Within r²SCAN+rVV10, Sc3CoC4 (Immm) is found to have a Young's modulus of 324 GPa.

Within r²SCAN+rVV10, Ba2ZnS3 (Pnma) is found to have a Young's modulus of 71 GPa.

Within r²SCAN, Ba3Ti3O8 (P4/mmm) is found to have a Young's modulus of 218 GPa.